Simulation summary

| Crystal | Case | Method | Remark | Result |
|---|---|---|---|---|
| Si–O bond cleavage in Si(OSiH3)(OH)F-OSiH3 (SiO2 cluster model) by HF2⁻ and NH4⁺ in aqueous solution | reactants plus 3 explicit H2O, preformed etchant complex conc. 1 M, associative mechanism | ωB97M-V/C-PCM//B3LYP-D4 | this method missed its lab check; in ωB97M-V/SMD it lies below a neighboring minimum, so is no barrier from that side | Gibbs energy of the first transition state relative to the separated reactants (Si-F forms, 25 °C) 41.0 kJ/mol |
| amorphous HfO2 on an amorphous Al2O3 substrate | O atom (bonded to 3 Al at 1.72 to 1.83 Å; 2.3 Å from the defect's centre; 2.6 Å into the amorphous Al2O3 from the interface) at an O vacancy (charge 0; 4.2 Å into the amorphous Al2O3 from the interface) in a stack | HSE06 ΔSCF | atoms' shifts narrowly missed their lab check; one small model of the interface | core-level O 1s binding-energy shift (relative to the same atom without the defect) 0.02 eV |
| amorphous In-Zn-O with In:Zn = 2:1 | In atom (bonded to 6 O; 2.85 Å from the defect) at interstitial H (charge +1; as a hydroxyl; nearest metals Zn at 2.4 Å, In at 2.5 Å, Zn at 2.5 Å, In at 2.9 Å and Zn at 3.1 Å) | LAK on r2SCAN geometries | such values missed their lab check, which had only other elements; a learned potential made the glass | quadrupole coupling C_Q of ¹¹⁵In -180 MHz |
| amorphous In-Zn oxide (In:Zn = 5:1) | O atom (bonded to 4 In at 2.03 to 2.28 Å), defect-free, quenched sample 5 | LAK on r2SCAN geometries | such values missed their lab check; a learned potential made the glass | quadrupole coupling C_Q of ¹⁷O -3.21 MHz |
| monoclinic Ga2O3 | vacancy–titanium complex (VO–TiGa), CN(Ga site) = 6 O at 2.00 Å on average, CN(O site) = 3 Ga at 1.87 Å on average, total moment 0 μ_B in the +1 charge state and 1 μ_B in the 0 charge state | HISS | the pair isn't bound at some charges; such barriers missed their lab check, and real ones can be far lower | Marcus capture barrier (electron capture at charge +1) 0.08 eV |
| wurtzite Al0.67Sc0.33N with Ca on 2.08% of the cation sites and Si on 2.08% of the cation sites | stress-free, one quasi-random Al30Sc16SiCaN48 cell, uniform polarization reversal through the layered hexagonal structure | DFT (LDA) | not checked against measurements | switching barrier 57.5 meV per formula unit; energy of the reversed state relative to the start, with the dopants left in place 10.1 meV per formula unit; spontaneous polarization (half the charge switched along c) 108.9 μC/cm² |
| amorphous Ga-Zn-O with Ga:Zn = 1:1 | 36 Ga atoms, defect-free quenched configuration #5 | LAK on r2SCAN geometries | such values missed their lab check; a learned potential made the glass | mean size of the quadrupole coupling C_Q of ⁷¹Ga (over all) 16.0 MHz; mean size of the quadrupole coupling C_Q of ⁷¹Ga (over the 32 bonded to 4 O) 16.0 MHz; mean size of the quadrupole coupling C_Q of ⁷¹Ga (over the 4 bonded to 5 O) 15.5 MHz |
| the gas-phase ligand exchange Mo((CH3)3CN)2(N(CH3)2)2 + SiH2Cl2 → MoH((CH3)3CN)2(N(CH3)2) + SiHCl2N(CH3)2 | - | ωB97X-D3(BJ) | - | activation entropy at 298 K and 1 bar (from separated reactants, singlet path) -230.5 J/(mol K); zero-point contribution to the activation enthalpy (from separated reactants, singlet path) 12.5 kJ/mol |